Calculated properties

am-HfO₂ with a surface OH concentration of 6.7 per nm², Cl atom (bonded to Si; accepting an H bond from O) of intact adsorbed SiMeCl3, adsorption density 0.84 nm⁻²; r2SCAN on r2SCAN+rVV10 geometries (remark: one small patch, and a learned potential made the glass; at best metastable, as a reacted form is lower; a bond of the surface opens); Q_Bader of Cl (ground state): -0.75 e; final-state Bader charge of Cl, including the core-hole charge: 0.00 e; adsorbate's uptake of Bader electrons in response to core ionisation (overstates the charge transfer): 0.15